r2SCAN meta-GGA predicts that the (310) surface plane of HfZn₃ intermetallic in Cmcm has a surface formation energy of 1.48 J m⁻².
r2SCAN meta-GGA gives the (130) surface plane of NbV₂C (niobium vanadium carbide) in Cmcm a surface formation energy of 3.02 J m⁻².
r2SCAN meta-GGA gives the (210) surface plane of VMo intermetallic in Fd3̄m a surface formation energy of 3.19 J m⁻².
r2SCAN meta-GGA predicts that the (001) surface plane of Cd₃Cr₉AsS₁₅ in Pm has a surface formation energy of 0.78 J m⁻².
r2SCAN meta-GGA gives the (100) surface plane of CuCoSe₂ (copper cobalt selenide) in P4̄2m a surface formation energy of 0.49 J m⁻².
r2SCAN meta-GGA gives the (010) surface plane of BaNiN (barium nickel nitride) in Pnma a surface formation energy of 1.01 J m⁻².
r2SCAN+rVV10 predicts that the (203̄) surface plane of vanadium(V) oxide (V₂O₅) in C2/m (remark: perhaps lowered by a distortion) has a surface formation energy of 0.16 J m⁻².
r2SCAN meta-GGA gives the (112̄0) surface plane of MnCo₂Al₄ intermetallic in R3̄m a surface formation energy of 1.95 J m⁻².
r2SCAN meta-GGA gives the (100) surface plane of Mn₃Pd intermetallic in Pm3̄n a surface formation energy of 1.63 J m⁻².
r2SCAN meta-GGA gives the (001) surface of Cs3SiSe3 in C2/m a surface formation energy of 0.27 J m⁻².
r2SCAN meta-GGA predicts that the (110) surface plane of Ca₃Zn₂S₅ (calcium zinc sulfide) in Pnma has a surface formation energy of 0.77 J m⁻².
r2SCAN meta-GGA gives the (121) surface plane of ZrFe₄Si₂ (zirconium iron silicide) in Pnnm a surface formation energy of 2.17 J m⁻².
r2SCAN meta-GGA predicts that the (211) surface plane of Be₁₃Si₃B₆C₂ in I4̄3m (remark: may be polar) has a surface formation energy of 2.18 J m⁻².
r2SCAN meta-GGA predicts that the (101) surface of Mn9CoGe4 in I222 has a surface formation energy of 1.45 J m⁻².
r2SCAN+rVV10 predicts that the (110) surface of AgCuCdGeSe4 in I-4 has a surface formation energy of 0.64 J m⁻².
r2SCAN meta-GGA predicts that the (110) surface plane of Zr₄CoPd₄Pb₄ intermetallic in P4̄2m has a surface formation energy of 1.39 J m⁻².